Relaxed structures from a DFT study of the reaction H* + H* → H2(g) (recombinative desorption) at two bonded surface atoms (Ga-H and As-H) on otherwise clean GaAs(110), strained by +3.0% in its plane

They can include metastable forms and reference structures, such as a clean host or a free molecule. Learned potentials proposed many of the starting structures, and made any amorphous part.

A slab (As30Ga30H14), relaxed in r2SCAN+rVV10 with the first 24 atoms held:
74
Lattice="12.34 0 0 0 11.6343 0 0 0 25" pbc="T T F"
H 0 0.541 6.032
H 4.113 0.541 6.032
H 8.227 0.541 6.032
H 2.057 3.846 6
H 6.17 3.846 6
H 10.283 3.846 6
H 0 6.358 6.032
H 4.113 6.358 6.032
H 8.227 6.358 6.032
H 2.057 9.663 6
H 6.17 9.663 6
H 10.283 9.663 6
As 0 1.454 7.26
As 4.113 1.454 7.26
As 8.227 1.454 7.26
Ga 2.057 2.909 7.26
Ga 6.17 2.909 7.26
Ga 10.283 2.909 7.26
As 0 7.271 7.26
As 4.113 7.271 7.26
As 8.227 7.271 7.26
Ga 2.057 8.726 7.26
Ga 6.17 8.726 7.26
Ga 10.283 8.726 7.26
As 2.058 4.314 9.246
Ga 4.123 5.731 9.196
Ga 8.221 5.731 9.194
Ga 12.336 5.731 9.193
As 10.282 10.128 9.248
Ga -0.001 11.547 9.196
Ga 4.114 11.544 9.186
Ga 8.227 11.552 9.198
As 6.171 4.302 9.255
As 10.282 4.309 9.251
As 2.056 10.123 9.253
As 6.171 10.124 9.253
As 4.119 1.395 11.156
As 8.227 1.387 11.18
As 12.335 1.384 11.182
Ga 2.05 2.811 11.178
Ga 6.185 2.825 11.213
Ga 10.277 2.821 11.198
As 4.118 7.191 11.191
As 8.231 7.198 11.18
As 12.331 7.202 11.175
Ga 2.057 8.62 11.19
Ga 6.176 8.63 11.196
Ga 10.279 8.642 11.192
As 2.053 4.357 13.133
Ga 4.12 11.512 13.11
As 6.187 4.275 13.184
As 10.272 4.321 13.18
Ga 4.171 5.733 13.219
Ga 8.199 5.739 13.2
Ga 12.319 5.755 13.198
As 2.051 10.139 13.166
As 6.193 10.151 13.173
As 10.268 10.16 13.163
Ga 8.227 11.627 13.236
Ga 12.332 11.561 13.201
Ga 1.889 2.496 14.645
Ga 2.063 8.214 14.648
Ga 10.279 8.24 14.645
Ga 10.25 2.413 14.692
Ga 6.175 8.228 14.658
As 4.142 1.52 14.958
Ga 6.367 2.849 15.189
As 8.238 1.236 15.34
As 12.304 1.224 15.327
As 4.119 7.057 15.308
As 8.23 7.059 15.295
As 12.336 7.063 15.293
H 3.949 0.639 16.171
H 6.164 3.658 16.5
